DFT results

With RPA, we obtain for B19 TiPt (at the r2SCAN geometry) (remark: from hcp Ti) an E_f of -0.96 eV per atom.